Computed values

Compound & Space group & System & Method & Mean electron mass [m_e] \\
\hline
Al7As4Sb3 & R3 & +0.8% uniaxial strain along [0001] & mTASK & 0.32 \\